Calculated properties

[DFT-r2SCAN] Rb₂PdSSe (space group Cmc2₁, orthorhombic), neutral Rb-site vacancy (V(Rb)) (9-fold site), 30-atom cell: highest spin moment of any atom = 0.112 μ_B